ZnInGaSn (space group F-43m) by DFT (r2SCAN) => interband ε2 (0.5 eV) 117, interband ε2 (0.75 eV) 51, interband ε2 (1 eV) 111, interband ε2 (1.25 eV) 69, interband ε2 (1.5 eV) 38, interband ε2 (2 eV) 13
Ba2Rh3IrGe4 (space group P-4m2) by DFT (r2SCAN) => interband ε2 (0.5 eV) 25, interband ε2 (0.75 eV) 22, interband ε2 (1 eV) 19, interband ε2 (1.25 eV) 19, interband ε2 (1.5 eV) 22, interband ε2 (2 eV) 13
Ca3Pt2 (space group R-3) by DFT (r2SCAN) => interband ε2 (0.5 eV) 53, interband ε2 (0.75 eV) 40, interband ε2 (1 eV) 28, interband ε2 (1.25 eV) 21, interband ε2 (1.5 eV) 17, interband ε2 (2 eV) 12
La2Ge2Si (space group C2/m) by DFT (r2SCAN) => interband ε2 (3 eV) 14, interband ε2 (5 eV) 9.0
Li2Pt2Zn3Al (space group P-4m2) by DFT (r2SCAN) => interband ε2 (3 eV) 4.0, interband ε2 (5 eV) 6.0
VRhPt (space group Cmcm) by DFT (r2SCAN) => interband ε2 (3 eV) 27, interband ε2 (5 eV) 8.1
Cu12Au3Zn (space group P4/mmm) by DFT (r2SCAN) => interband ε2 (3 eV) 6.8, interband ε2 (5 eV) 5.6
Ag6Zn (space group R-3m) by DFT (r2SCAN) => interband ε2 (0.5 eV) 25, interband ε2 (0.75 eV) 13, interband ε2 (1 eV) 5.3, interband ε2 (1.25 eV) 2.6, interband ε2 (1.5 eV) 1.6, interband ε2 (2 eV) 0.74
La2Pt3Si (space group Pmm2) by DFT (r2SCAN) => interband ε2 (3 eV) 13, interband ε2 (5 eV) 7.7
Ba2AgZn6Al (space group C2/m) by DFT (r2SCAN) => interband ε2 (0.5 eV) 80, interband ε2 (0.75 eV) 55, interband ε2 (1 eV) 46, interband ε2 (1.25 eV) 36, interband ε2 (1.5 eV) 31, interband ε2 (2 eV) 16
BaLa2Ru (space group R3m) by DFT (r2SCAN) => interband ε2 (0.5 eV) 48, interband ε2 (0.75 eV) 36, interband ε2 (1 eV) 26, interband ε2 (1.25 eV) 23, interband ε2 (1.5 eV) 20, interband ε2 (2 eV) 19
TiGaAl (space group I4_1/amd) by DFT (r2SCAN) => interband ε2 (3 eV) 12, interband ε2 (5 eV) 19